First-principles data

Boltzmann equation in r²SCAN+U predicts that Cu11 Mn13 O32 (space group R3) (temperature: 300, grain: 50) (remark: without scattering by spins) has a mean lattice thermal conductivity at 300 K by the Boltzmann equation in r2SCAN+U of 2.62 W/(m K), a lattice thermal conductivity in its worst direction at 300 K by the Boltzmann equation in r2SCAN+U of 2.61 W/(m K), a ratio of the best direction's lattice thermal conductivity to the worst's at 300 K by the Boltzmann equation in r2SCAN+U of 1.02 and a mean lattice thermal conductivity in r2SCAN+U at 300 K in grains of 50 nm of 1.7 W/(m K).
r²SCAN0 gives cubic double perovskite Sr2AlNbO6 a theoretical band gap of 5.73 eV.
r²SCAN, with independent particles gives Ni4 Sc1 Sn1 (space group F-43m) a film's extinction coefficient k at 365 nm of 2.86 and a film's refractive index n at 365 nm of 2.25.
r²SCAN predicts that Ga3 Ge1 Sr4 (space group Pmm2) has a spread of the superconducting gap over the Fermi surface in r2SCAN, with any correction for spin-orbit coupling of 93 %, a London penetration depth without defects in r2SCAN, with any correction for spin-orbit coupling of 106 nm, a coherence length without defects in r2SCAN, with any correction for spin-orbit coupling of 321 nm, a product of λ and the phonons' mean square energy in r2SCAN, with any correction for spin-orbit coupling of 73 meV² and a logarithmic mean energy of the phonons that couple in r2SCAN, with any correction for spin-orbit coupling of 10.2 meV.
r²SCAN gives Al1 O4 Ru1 (space group P21/c) a magnetic moment of 0.00 μB/atom.
r²SCAN predicts that a (001)-oriented Cu4 La1 Pd8 surface (space group I4/mmm) has a work function of 4.44 eV.
r²SCAN+rVV10 gives a (211)-oriented La2 O5 Re1 surface (space group I4/m) a surface energy of 1.02 J/m2.
r²SCAN+rVV10 predicts that B1 Cu2 Ga1 S4 (space group I-4) has a bulk modulus of 105 GPa.
r²SCAN gives Er2 O4 Sr1 (space group Pnma) a lattice thermal conductivity along a at 300 K by the Boltzmann equation in r2SCAN of 3.62 W/(m K), a lattice thermal conductivity along b at 300 K by the Boltzmann equation in r2SCAN of 9.27 W/(m K), a lattice thermal conductivity along c at 300 K by the Boltzmann equation in r2SCAN of 3.50 W/(m K), a free path beyond which half of the heat is carried at 300 K by the Boltzmann equation in r2SCAN of 29.5 nm, a mean lattice thermal conductivity with one isotope of each element at 300 K by the Boltzmann equation in r2SCAN of 5.50 W/(m K) and a share of the heat-carrying phonons' scattering that is by four-phonon collisions at 300 K by the Boltzmann equation in r2SCAN of 6.9 %.
Boltzmann equation in PET-OMat, on a structure that the potential relaxed and DFT didn't gives O5 U1 W1 (space group P2221) (temperature: 300) (remark: without scattering by electrons or spins) a lattice thermal conductivity along b at 300 K by the Boltzmann equation in a learned potential of 4.99 W/(m K) and a lattice thermal conductivity along c at 300 K by the Boltzmann equation in a learned potential of 4.44 W/(m K).
r²SCAN+rVV10 gives Ce1 Cu1 Rb1 Se3 (space group Cmcm) a volume of 27.5 Å³/atom.
r²SCAN predicts that a (10-10)-oriented B1 Sb1 Zr2 surface (space group P63/mmc) (remark: perhaps lowered by a distortion) has a surface energy of 1.44 J/m2.
derived from AMSET without the carriers' screening of phonons (r²SCAN's bands fitted to HSE06's, with spin-orbit coupling), and from the phonons' Boltzmann equation (r²SCAN+rVV10) gives Mg2CdTeSe2 (space group Cmc21) a peak figure of merit with holes at 900 K for the lattice scaled from 300 K of 0.241.
the Boltzmann equation for a metal (r²SCAN, scaled by Ziman's formula, with PBEsol's spin-orbit correction) gives Y2W2C3 (space group C2/m) a phonon-limited resistivity at 77 K by Ziman's formula in r2SCAN, with any correction for spin-orbit coupling of 2.64 μΩ cm.
HSE gives Ba1 O6 W2 (space group Cmcm) a largest atomic moment of 0.20 μB and a magnetisation of 0.08 T.
r²SCAN+rVV10 gives Th3Au (space group Cmcm) a shear modulus of 27 GPa and a Young's modulus of 71 GPa.
r²SCAN+rVV10 gives Al2Ge4O11 (space group P-1) a lattice thermal conductivity in its best direction at 300 K by the Boltzmann equation in r2SCAN of 10.69 W/(m K).
r²SCAN+rVV10 predicts that Cs2WSe4 (space group Pnma) has a volume of 36.1 Å³/atom.
r²SCAN+rVV10 predicts that a (0001)-oriented 1T-SiTe2 surface has a surface energy of 0.16 J/m2.
GGA-PBEsol gives Ca1 Ge2 Ni2 (space group I4/mmm) a formation energy of -0.59 eV/atom.
Experimentally, Ti2GeC (P63/mmc) has a density of 5.68 g/cm³ (theoretical density from lattice parameters). r²SCAN predicts that MAX-phase Ti2GeC has a density of 5.63 g/cm³, an energy above competing phases of -3 meV/atom, a cohesive energy of 6.10 eV/atom and a states at Fermi level of 0.39 per eV per atom.
r²SCAN gives Er4 Ga1 Ni3 (space group Pmm2) a phonon-limited resistivity at 300 K along the best direction in r2SCAN, with any correction for spin-orbit coupling of 36.13 μΩ cm.
derived from AMSET without the carriers' screening of phonons (r²SCAN's bands fitted to HSE06's, with spin-orbit coupling), and from the phonons' Boltzmann equation (r²SCAN+rVV10) gives Ba3ZnO4 (space group R-3c) a peak figure of merit with electrons at 900 K for the lattice scaled from 300 K of 0.273.
r²SCAN+rVV10 predicts that InAs2Se6 (space group C2/c) has a volume of 30.6 Å³/atom.
r²SCAN+rVV10, with independent particles gives As1 Hg1 K1 (space group P63/mmc) a film's extinction coefficient k at 248 nm of 1.64 and a film's refractive index n at 248 nm of 1.43.
r²SCAN gives Ag2 Mg1 Se3 Si1 Te1 (space group Cm) a formation energy of -0.53 eV/atom.
r²SCAN predicts that Cd1 Hg3 Te4 (space group P-43m) has a free path beyond which half of the heat is carried at 300 K by the Boltzmann equation in r2SCAN of 19.9 nm and a share of the heat-carrying phonons' scattering that is by four-phonon collisions at 300 K by the Boltzmann equation in r2SCAN of 43.7 %.
r²SCAN predicts that Ga3 Ru4 Sc1 (space group Im-3m) has a formation energy of -0.45 eV/atom.
r²SCAN+rVV10 gives NdOSe (space group Cmce) a formation energy of -2.79 eV/atom.
r²SCAN gives Al1 C3 La3 (space group Pnma) (remark: only rough, in a semimetal) a ratio of the second-greatest to the greatest of the three principal plasma energies of 0.80.
r²SCAN predicts that Ir2 Mo1 (space group Immm) has a ratio of the second-greatest to the greatest of the three principal plasma energies of 0.76, a share of sunlight that a flat surface absorbs of 29 %, a transmittance of daylight through a film 10 nm thick of 11 %, a plasmonic quality −ε1/ε2 at 532 nm of 0.098, a reflectance at 532 nm of 64 % and a contrast of the reflectance between polarisations at 532 nm of 3 points.
r²SCAN predicts that a (001)-oriented As4 Ba3 Li4 surface (space group Immm) has a surface energy of 0.63 J/m2.